PdAuSn8 [C222], +2% biaxial strain in the (001) plane / DFT (PBEsol) (remark: doubtful: the k-mesh, or the interpolation on it, may be too coarse) / density of states N(E) averaged over approximately EF ± 0.2 eV: 0.432 states/eV per atom
GaIn3Te2Se2, nanosheet / DFT (PBE) / CBM effective mass: 0.19 m0